Crystal	Space group	Case	Theory	Result
MnRh2Al3	P4/mmm	-	PBEsol+DMFT	maximum long-time d-shell magnetic moment in the paramagnetic phase 2.410 μ_B; max. d-shell μ_inst 2.868 μ_B
CoPdNi2	R3m	+1.2% biaxial strain in the (0001) plane	PBEsol+DMFT	maximum long-time d-shell magnetic moment in the paramagnetic phase 1.284 μ_B; max. d-shell μ_inst 1.787 μ_B; quasi-particle mass in units of the bare band mass 2.789
NiSnGe	F-43m	-	PBEsol+DMFT	maximum long-time d-shell magnetic moment in the paramagnetic phase 0.044 μ_B; max. d-shell μ_inst 0.969 μ_B; quasi-particle mass in units of the bare band mass 1.120
MoGeSi	F222	-	PBEsol+DMFT	maximum long-time d-shell magnetic moment in the paramagnetic phase 0.054 μ_B; max. d-shell μ_inst 1.713 μ_B; quasi-particle mass in units of the bare band mass 1.070
Y2Co3Al	R-3m	-	PBEsol+DMFT	maximum long-time d-shell magnetic moment in the paramagnetic phase 0.252 μ_B; max. d-shell μ_inst 1.444 μ_B; quasi-particle mass in units of the bare band mass 1.452
Ti2CoIn	F-43m	-	PBEsol+DMFT	maximum long-time d-shell magnetic moment in the paramagnetic phase 1.143 μ_B; max. d-shell μ_inst 1.913 μ_B; quasi-particle mass in units of the bare band mass 1.955
CaLaNi2Si4	Amm2	+1% biaxial strain in the (100) plane	PBEsol+DMFT	maximum long-time d-shell magnetic moment in the paramagnetic phase 0.042 μ_B; max. d-shell μ_inst 0.989 μ_B; quasi-particle mass in units of the bare band mass 1.081
TaFePtPd	I-4m2	-	PBEsol+DMFT	maximum long-time d-shell magnetic moment in the paramagnetic phase 1.919 μ_B; max. d-shell μ_inst 2.368 μ_B; quasi-particle mass in units of the bare band mass 3.642
KBiNb2O6	P4mm	-	PBEsol+DMFT	maximum long-time d-shell magnetic moment in the paramagnetic phase 0.222 μ_B; max. d-shell μ_inst 1.477 μ_B; quasi-particle mass in units of the bare band mass 1.246
TaV2N	C2/m	-	PBEsol+DMFT	maximum long-time d-shell magnetic moment in the paramagnetic phase 0.160 μ_B; max. d-shell μ_inst 1.804 μ_B; quasi-particle mass in units of the bare band mass 1.247
Nb2NiAl3	P63/mmc	-	PBEsol+DMFT	maximum long-time d-shell magnetic moment in the paramagnetic phase 0.084 μ_B; max. d-shell μ_inst 1.740 μ_B; quasi-particle mass in units of the bare band mass 1.140
WTiGe2	P-6m2	-	PBEsol+DMFT	maximum long-time d-shell magnetic moment in the paramagnetic phase 0.083 μ_B; max. d-shell μ_inst 1.652 μ_B; quasi-particle mass in units of the bare band mass 1.091